Computed values

At the PBEsol on r2SCAN geometries level, Ru_Zr substitutional defect in amorphous ZrB₂ (unweighted average over sites) (remark: not checked against measurements; a learned potential made the glass; sites were chosen for an easy hop of the host's atom) shows an impurity–vacancy binding energy with a neighboring V_Zr (positive values mean attraction) of 0.11 eV, a jump barrier into an adjacent zirconium vacancy of 1.92 eV and a difference in vacancy-mediated diffusion activation energy from Zr self-diffusion, taken as barrier difference less vacancy binding energy of 0.41 eV.

At the RPBE on r2SCAN geometries level, Cu on Zr's site in amorphous Ni50Zr50 (mean over sites) (remark: not checked against measurements; a learned potential made the glass; only 1 site gave a value; sites were chosen for an easy hop of the host's atom) shows an impurity–vacancy binding energy with a neighboring V_Zr (positive values mean attraction) of -0.17 eV and a jump barrier into an adjacent zirconium vacancy of 0.41 eV.

According to r²SCAN, Cu on Zr's site in amorphous Ru50Zr50 (mean over sites) (remark: not checked against measurements; a learned potential made the glass; only 1 site gave a value; sites were chosen for an easy hop of the host's atom) has an impurity–vacancy binding energy with a neighboring V_Zr (positive values mean attraction) of -0.17 eV and a jump barrier into an adjacent zirconium vacancy of 0.32 eV.

According to r²SCAN, Cu_Zr substitutional defect in amorphous Zr₄₁Si₁₁N₄₈ (unweighted average over sites) (remark: not checked against measurements; a learned potential made the glass; some hops differ from the host atom's; some hops don't start from their lowest state; sites were chosen for an easy hop of the host's atom) has an impurity–vacancy binding energy with a neighboring V_Zr (positive values mean attraction) of -1.03 eV.